When an O-vacancy defect near the HfO2(100) (orthorhombic)/Al2O3 (amorphous) interface (5.8 Å into the orthorhombic HfO2 from interface 2, at a site bonded to 3 Hf) is calculated with HSE06 (remark: one site in one model; a metastable level; this method missed its lab check), the vertical charge transition level (0 → -1, at the charge-0 geometry) above the valence band edge of orthorhombic HfO2 is 6.23 eV, the relaxation energy after the vertical transition from charge 0 to -1 is 0.79 eV, the vertical charge transition level (-1 → 0, at the charge--1 geometry) above the valence band edge of orthorhombic HfO2 is 4.50 eV, the relaxation energy after the vertical transition from charge -1 to 0 is 0.94 eV and the ΔQ between the relaxed geometries of charge states 0 and -1 is 3.2 amu^½ Å.

When an O-vacancy defect near the HfO2(100) (orthorhombic)/SiO2 (amorphous) interface (5.7 Å into the orthorhombic HfO2 from interface 2, at a site bonded to 3 Hf) is calculated with HSE06 (remark: one site in one model; a nearby site is lower; a lower state of another sort isn't counted; this method missed its lab check), the vertical charge transition level (+2 → +1, at the charge-+2 geometry) above the valence band edge of orthorhombic HfO2 is 4.94 eV, the relaxation energy after the vertical transition from charge +2 to +1 is 1.26 eV, the vertical charge transition level (+1 → +2, at the charge-+1 geometry) above the valence band edge of orthorhombic HfO2 is 2.42 eV, the relaxation energy after the vertical transition from charge +1 to +2 is 1.26 eV and the ΔQ between the relaxed geometries of charge states +2 and +1 is 4.4 amu^½ Å.